First-principles data

r2SCAN+rVV10 run on monoclinic Co2Sc2Si (010) surface (space group #15), 10.0 Å thick film finished: calculated band gap = 0.00 eV
r2SCAN+SOC run on tetragonal ordered Mg0.5Zn0.5Hf0.5Zr0.5 (space group #99) finished: volume = 20.1 Å³/atom
BLYP run on Ba2Ag2S2Se (space group C2/m), (001) surface, 17.8 Å film (remark: doubtful: it includes the strain energy of another functional's geometry) finished: surface energy = 0.21 J/m2
r²SCAN run on rhombohedral Mo3Ta2 (space group #166) finished: calculated band gap = 0.00 eV
HSE run on tetragonal GaRuSr (101) surface (space group #129), 15.1 Å thick film finished: density of states within about 0.2 eV of the Fermi level = 0.345 states/eV per atom
r²SCAN run on LaIrZn (space group P-6m2), (11-20) surface, 10.8 Å film finished: density of states within about 0.2 eV of the Fermi level = 0.454 states/eV per atom
optB88-vdW run on rhombohedral Rh3Ti4 (space group #148), neutral C interstitial defect (C_i), 28-atom cell, Rh-rich growth conditions (remark: doubtful: it includes the strain energy of another functional's geometry) finished: defect formation energy = -0.16 eV
HSE run on A15 AuNb3, W atom occupying a Nb lattice site (WNb), on 1 of 24 sublattice sites (remark: doubtful: the cells may differ in a second way, such as a distortion that only some of them made, so their differences needn't come from the stated change) finished: substitution energy = 0.70 eV
GGA-PBEsol run on tetragonal CdNaPS4 (100) surface (space group #82), 9.6 Å thick film finished: ionization energy = 5.86 eV
r²SCAN run on SrYAgSTe2 (space group Cmcm) finished: calculated band gap = 1.28 eV
HSE run on tetragonal Al2ZnPtY (100) surface (space group #107), 6.1 Å thick film finished: calculated band gap = 0.00 eV
r²SCAN run on tetragonal SnLaMg (space group #129) finished: energy of formation = -0.67 eV/atom
r2SCAN+rVV10 run on V2Ti2O7 (space group P-1), (010) surface, 10.0 Å film (remark: doubtful: it includes the strain energy of another functional's geometry) finished: surface energy = 1.16 J/m2
r²SCAN run on trigonal Zn3CuSc3Si2 (space group #157), In atom occupying a Si lattice site (InSi), on 1 of 6 sublattice sites finished: lattice constant a = 6.496 Å, lattice constant c = 4.079 Å, mean distance from the doped site to its 9 nearest neighbours = 2.802 Å, change in volume per atom = 2.516 %
HSEsol run on VTeI (space group P21/m) (remark: doubtful: the run may have ended in a false, metastable or unconverged electronic or spin state) finished: calculated band gap = 0.97 eV
r²SCAN run on tetragonal ZnCuPt2 (space group #139), neutral antisite Pt on the Cu sublattice (PtCu), 32-atom simulation cell finished: mean outward shift of the defect site's first shell of neighbours = 0.030 Å, largest shift of a host atom = 0.053 Å
r²SCAN run on orthorhombic SnAu2BaS4 (space group #20) finished: calculated widest gap near the Fermi level = 1.181 eV, calculated gap between filled and empty levels = 1.181 eV
TASK run on monoclinic Sn2SiSe4 (space group #8) finished: hole mass (harmonic mean over directions) = 0.262 m_e
r2SCAN-L run on tetragonal ordered ZrIn0.5Al0.375Ga0.125 (space group #139) (remark: doubtful: it includes the strain energy of another functional's geometry) finished: energy of mixing from Zr2InAl and Zr2InGa in the P4/mmm structure = 2.107 meV/atom
SevenNet-l3i5+D3(BJ) (machine-learned potential) run on cubic antiperovskite Ca3GeO (space group Pm-3m), Cl substituting for O, 1 in 8 finished: substitution energy = 4.04 eV
r2SCAN+SOC run on hexagonal Ni6ScGe4 (space group #187) finished: density of states within about 0.4 eV of the Fermi level = 0.489 states/eV per atom
r²SCAN run on BaPtGaSn2 (space group I4mm), Sb substituting for Sn, 25% Sb finished: density of states within about 0.4 eV of the Fermi level = 0.332 states/eV per atom
N12-SX run on rhombohedral ordered Cd0.5Zn0.5S0.75Te0.25 (11-20) surface (space group #160), 4.0 Å thick film finished: electron affinity = 2.90 eV
HSE run on Ba2SrReO6 (space group C2/m), neutral Cu interstitial, 30-atom cell (remark: doubtful: a missing or small moment may come from starting with too little spin, or none) finished: spin polarisation near the Fermi level = 19.62 %, net spin moment of the cell = 0.936 μB, largest spin moment on one atom = 0.779 μB